Computed values

Crystal; Space group; Case; Method; Remark; E_surf [J m-2]
IrTi4Zr; #12; (100) face, 12.1 Å thick; BEEF-vdW; doubtful: it includes the strain energy of another functional's geometry; 2.37
Al2GeSe; I-42d; (110) surface, 8.1 Å film; r²SCAN+rVV10; doubtful: it includes the strain energy of another functional's geometry; 0.84
Al4InN5; #82; (100) face, 7.1 Å thick; HISS; doubtful: it includes the strain energy of another functional's geometry; 3.74
RhAu8; I4/mmm; (001) surface, 6.1 Å film; r2SCAN; -; 1.23